Calculated properties

| formula | symmetry | case | theory | remark | result | experiment |
|---|---|---|---|---|---|---|
| At2 Pb1 | P6$_{3}$mc | - | r²SCAN+rVV10 | - | cell parameter a 4.609 Å; c 14.54 Å; density 7.787 g/cm³; average nearest-neighbor distance 3.313 Å; shortest bond length from Pb to its first coordination sphere 3.313 Å; longest Pb bond length in the first coordination shell 3.313 Å | - |
| MoVCu2Ge4 | P4mm | - | r2SCAN | doubtful | basal-plane resistivity due to electron-phonon scattering at room temperature 68.74 micro-ohm cm | - |
| Ba2 Lu1 O6 Pd1 | Fm$\bar{3}$m | - | HSE06 | doubtful: it includes the strain energy of another functional's geometry | E$_{f}$ -2.09 eV per atom | - |
| ordered SrAl$_{0.5}$In$_{1.5}$ | Cm | - | PBEsol | - | softest optical mode frequency at q = 0 (negative if unstable) 66.88 cm⁻¹; total EPC strength λ 0.293; mean free path of electrons at room temperature 9.963 nm | - |
| NiB | Cmcm | - | HISS | - | calculated bandgap 0.00 eV | band gap 0 eV (metallic, no gap) |
| antifluorite Mg$_{2}$C | - | +3% biaxial strain in (001), no Poisson relaxation | HSE06 | - | calculated bandgap 1.21 eV | - |
| ordered Ga$_{0.8}$Al$_{0.2}$P | R3m | - | PBEsol | - | elastic stiffness c13 41.60 GPa; elastic stiffness c33 172.9 GPa; elastic stiffness c44 45.47 GPa; Voigt-Reuss-Hill Poisson ratio ν$_{VRH}$ 0.249; empirically predicted hardness H$_{V}$ 7.764 GPa; isotropic aggregate V$_{P}$ 6.373 km s⁻¹ | - |
| NaCa2TaO5 | Immm | - | CAM-B3LYP | - | calculated bandgap 7.92 eV | - |